Compound & Space group & Case & expt. & Functional & Result \\
\hline
ScHf$_{3}$N$_{4}$ & P6$_{3}$/mmc & spin-unpolarized & - & r²SCAN & crystal density 11.47 g cm⁻³; cohesive energy 7.23 eV atom⁻¹; N(E$_{F}$) 0.235 per eV per atom \\
LiMg$_{2}$ & I4/mmm & - & - & r²SCAN & crystal density 1.49 g cm⁻³; E$_{compound}$ − E$_{competing}$ phases -11 meV per atom; cohesive energy 1.72 eV atom⁻¹; N(E$_{F}$) 0.30 per eV per atom \\
NiRhGa & P-3m1 & - & - & r²SCAN & crystal density 10.11 g cm⁻³; E$_{compound}$ − E$_{competing}$ phases 62 meV per atom; cohesive energy 4.72 eV atom⁻¹; N(E$_{F}$) 0.43 per eV per atom \\
CdI2-type nickel(IV) oxide & - & spin-unpolarized & - & r²SCAN+U & crystal density 4.89 g cm⁻³ \\
NaLaCu$_{2}$P$_{2}$ & P$\bar{3}$m1 & - & - & r²SCAN+rVV10 & crystal density 5.21 g cm⁻³; E$_{compound}$ − E$_{competing}$ phases -14 meV per atom; cohesive energy 4.28 eV atom⁻¹; N(E$_{F}$) 0.11 per eV per atom \\
CsTaS$_{3}$ & P6$_{3}$mc & - & - & r²SCAN & crystal density 4.73 g cm⁻³; E$_{compound}$ − E$_{competing}$ phases 23 meV per atom; cohesive energy 4.86 eV atom⁻¹ \\
RaAg2GeS4 & I-42m & - & - & r²SCAN+rVV10 & crystal density 5.57 g cm⁻³; E$_{compound}$ − E$_{competing}$ phases -26 meV per atom; cohesive energy 3.95 eV atom⁻¹ \\
hexagonal Bi2Ge2Te5 & P-3m1 & - & density 7.28 g/cm³ (trigonal, 87 K, calculated from lattice parameters) & r²SCAN+rVV10 & crystal density 7.11 g cm⁻³; E$_{compound}$ − E$_{competing}$ phases 36 meV per atom; cohesive energy 2.99 eV atom⁻¹ \\
Nb2MoB2 & P4/mbm & - & - & GGA-PBEsol & crystal density 8.40 g cm⁻³; E$_{compound}$ − E$_{competing}$ phases -32 meV per atom; N(E$_{F}$) 0.28 per eV per atom \\
Hf$_{15}$Ge$_{16}$Sb & Cm & - & - & GGA-PBEsol & crystal density 11.33 g cm⁻³; E$_{compound}$ − E$_{competing}$ phases 90 meV per atom; N(E$_{F}$) 0.24 per eV per atom \\
Bi7Ru16TaO48 & P-31m & - & - & r²SCAN & crystal density 7.49 g cm⁻³; E$_{compound}$ − E$_{competing}$ phases 58 meV per atom; cohesive energy 4.86 eV atom⁻¹ \\
Sr$_{2}$YNiPO$_{3}$ & P4/nmm & - & - & r²SCAN & crystal density 4.91 g cm⁻³; E$_{compound}$ − E$_{competing}$ phases 115 meV per atom; cohesive energy 5.53 eV atom⁻¹; N(E$_{F}$) 0.16 per eV per atom \\
Mg$_{15}$Hf$_{48}$InN$_{16}$ & Fmm2 & - & - & r²SCAN & crystal density 10.84 g cm⁻³; E$_{compound}$ − E$_{competing}$ phases 93 meV per atom; cohesive energy 5.88 eV atom⁻¹; N(E$_{F}$) 0.54 per eV per atom \\
InTeS & P2$_{1}$/c & - & - & r²SCAN+rVV10 & crystal density 5.50 g cm⁻³; E$_{compound}$ − E$_{competing}$ phases 58 meV per atom; cohesive energy 3.24 eV atom⁻¹ \\
Sr3Cd4Sn4 & Immm & - & - & r²SCAN & crystal density 6.31 g cm⁻³; E$_{compound}$ − E$_{competing}$ phases -1 meV per atom; cohesive energy 2.59 eV atom⁻¹; N(E$_{F}$) 0.23 per eV per atom \\
HgGa4Sb4Te & Imm2 & - & - & r²SCAN+rVV10 & crystal density 6.14 g cm⁻³; E$_{compound}$ − E$_{competing}$ phases 15 meV per atom; cohesive energy 2.83 eV atom⁻¹ \\
CaGeF$_{6}$ & R$\bar{3}$ & - & - & r²SCAN+rVV10 & crystal density 3.54 g cm⁻³; E$_{compound}$ − E$_{competing}$ phases -36 meV per atom; cohesive energy 4.79 eV atom⁻¹ \\
Tl$_{16}$Hg$_{7}$WTe$_{16}$ & P1 & - & - & r²SCAN & crystal density 8.19 g cm⁻³; E$_{compound}$ − E$_{competing}$ phases 71 meV per atom; cohesive energy 2.25 eV atom⁻¹ \\
Y$_{2}$Zr$_{5}$Ir$_{3}$ & Cmc2$_{1}$ & - & - & r²SCAN & crystal density 9.18 g cm⁻³; E$_{compound}$ − E$_{competing}$ phases 38 meV per atom; cohesive energy 6.50 eV atom⁻¹; N(E$_{F}$) 0.96 per eV per atom \\
LuTa$_{3}$O$_{9}$ & P2$_{1}$/m & - & - & r²SCAN & crystal density 9.57 g cm⁻³; E$_{compound}$ − E$_{competing}$ phases 5 meV per atom; cohesive energy 7.42 eV atom⁻¹ \\
Sr$_{2}$GeSiAs$_{4}$ & I$\bar{4}$ & - & - & r²SCAN+rVV10 & crystal density 4.66 g cm⁻³; E$_{compound}$ − E$_{competing}$ phases 50 meV per atom; cohesive energy 3.84 eV atom⁻¹ \\
Ca7Au3 & Pbca & - & - & r²SCAN & crystal density 4.63 g cm⁻³; E$_{compound}$ − E$_{competing}$ phases 0 meV per atom; cohesive energy 3.08 eV atom⁻¹; N(E$_{F}$) 0.64 per eV per atom \\
Fe$_{3}$PdAs$_{8}$ & P2/m & - & - & r²SCAN & crystal density 7.50 g cm⁻³; E$_{compound}$ − E$_{competing}$ phases 8 meV per atom; cohesive energy 3.60 eV atom⁻¹; N(E$_{F}$) 0.22 per eV per atom \\
D88 Zr$_{5}$Si$_{3}$ & - & - & density 5.9 g/cm³ & LDA & crystal density 6.10 g cm⁻³; E$_{compound}$ − E$_{competing}$ phases 31 meV per atom; N(E$_{F}$) 0.38 per eV per atom \\
Zn$_{3}$NiSn$_{4}$P$_{16}$O$_{48}$ & P1 & - & - & r²SCAN & crystal density 3.24 g cm⁻³; E$_{compound}$ − E$_{competing}$ phases 60 meV per atom; cohesive energy 5.07 eV atom⁻¹ \\
ZrTa$_{2}$Se$_{6}$ & C2/m & - & - & r²SCAN+D4 & crystal density 7.27 g cm⁻³; E$_{compound}$ − E$_{competing}$ phases 44 meV per atom; N(E$_{F}$) 0.47 per eV per atom \\
Tl5Te3 & I4/mcm & - & density 9.29 g/cm³ (Cr5B3 type, X-ray density, X-ray diffraction) & r²SCAN+rVV10 & crystal density 9.20 g cm⁻³; E$_{compound}$ − E$_{competing}$ phases -12 meV per atom; cohesive energy 2.75 eV atom⁻¹; N(E$_{F}$) 0.31 per eV per atom \\
Ca$_{2}$NiCoN$_{2}$ & Pmmm & - & - & r²SCAN & crystal density 4.23 g cm⁻³; E$_{compound}$ − E$_{competing}$ phases -3 meV per atom; cohesive energy 4.59 eV atom⁻¹ \\
skutterudite iridium triantimonide & - & - & density 9.35 g/cm³ (skutterudite, 298 K, X-ray density) & r²SCAN+rVV10 & crystal density 9.23 g cm⁻³; E$_{compound}$ − E$_{competing}$ phases -64 meV per atom; cohesive energy 4.38 eV atom⁻¹ \\
Hf$_{15}$TiO$_{32}$ & Im$\bar{3}$m & - & - & r²SCAN & crystal density 10.59 g cm⁻³; E$_{compound}$ − E$_{competing}$ phases 98 meV per atom \\
AgCuGa$_{2}$O$_{4}$ & P$\bar{6}$m2 & - & - & r²SCAN+rVV10 & crystal density 6.88 g cm⁻³; E$_{compound}$ − E$_{competing}$ phases 32 meV per atom; cohesive energy 4.61 eV atom⁻¹ \\
β-silver gallate & - & - & - & r²SCAN & crystal density 6.37 g cm⁻³; E$_{compound}$ − E$_{competing}$ phases 93 meV per atom; cohesive energy 4.15 eV atom⁻¹ \\